Within PBEsol, the band of the Al-O stretch of O bonded to two Al and Hf (mixed with the skeletal bend at Al bonded to six O; one mode per cell) at the reacting site after the step HfCl4 → HfCl3* + Cl* on bare α-Al2O3(0001) (1.4 nm² cell) (remark: not checked against measurements; the product may have lower forms; less sure, as it couples to atoms that were held) is found to have an infrared intensity (per cell, field normal to the surface) of 50 km/mol.
The band of the O-H stretch of OH bonded to Hf (the 2nd highest in wavenumber of 3 such; one mode per cell) at the reacting site before the step Hf-O-H* + HfCl4 → Hf-O-HfCl3* + HCl (earlier: HfCl4 binds at O-H and loses Cl as HCl, then H2O replaces the grafted group's Cl with OH, releasing HCl (three times)) on (101)-oriented alpha-cristobalite SiO2 with 4.9 Q3 Si-OH surface sites per nm² (cell covering 1.6 square nanometres) was studied in r2SCAN+rVV10 (remark: not checked against measurements), where its infrared intensity (per cell, field normal to the surface) equals 0.3 km/mol.
The band of the wag of SiH2 bonded to two Si (mixed with the twist of SiH2 bonded to two Si; one mode per cell) at the reacting site after the step Si2H6(g) → Si2H5* + H* (at the two atoms of one dimer (bare Si and bare Si)) on clean Si(001)-2×1 (2.4 nm² cell) was studied in PBEsol (remark: not checked against measurements; the product may have lower forms; rough, from few k-points), where its infrared intensity (per cell, summed over both in-plane directions) equals 330 km/mol.
The band of the bend of SiH bonded to three C (8 modes per cell) at the reacting site before the step Si-H* + SiMe3(NMe2) → Si-SiMe3* + HNMe2 on (0001) face of 4H-SiC with each surface silicon capped by a single hydrogen atom (cell covering 1.0 square nanometres) was studied in rev-vdW-DF2 (remark: not checked against measurements), where its infrared intensity (per cell, field normal to the surface) equals 0.0 km/mol.